DFT results

Task: estimate the DFT (r2SCAN) result for D019 Fe3Sn.
Answer: r2SCAN saturation magnetization μ_0M_s 1.65 T, self-consistent r2SCAN anisotropy field 1.9 T, self-consistent r2SCAN energy-product limit 540 kJ/m³ and self-consistent magnetic hardness factor κ at the r2SCAN level 0.77

Task: estimate the DFT (r2SCAN) result for O6PtSi2 in P-1.
Answer: average volume per atom 12.7 Å³/atom

Task: estimate the DFT (r2SCAN) result for Ni5Pt2 in C2/m.
Answer: enthalpy of formation -0.08 eV atom⁻¹

Task: estimate the r²SCAN+rVV10 result for AlFN2O6 in C2/c.
Answer: volumetric mass density 2.28 g/cm³, energy relative to the most stable decomposition products 20 meV atom⁻¹ and cohesive energy (E_coh) 4.34 eV atom⁻¹